Simulation summary

Formula & Case & Method & Remark & e²qQ/h (⁹¹Zr) [MHz] & Atomic spin population (Voronoi partitioning) [electrons] \\
\hline
monoclinic ZrO2 & aluminum atom occupying a zirconium lattice site (Al_Zr), charge 0, spin 1/2, about C1 symmetry, nucleus: Zr with 7 O at 2.04 to 2.30 Å, 4.77 Å from the atom with the most spin & DD-PBE0 on HSE06 geometries & a lower, rearranged state exists & -28.4 & 0.001 \\